tetragonal YScRh₂Te₂ (I-42d) / PBEsol / change of the gap with temperature near 300 K at a fixed lattice: -0.084 meV/K / electronic permittivity in PBEsol: 16.70 / static permittivity in PBEsol: 21.4 / mean energy of the polar phonons in PBEsol: 25 meV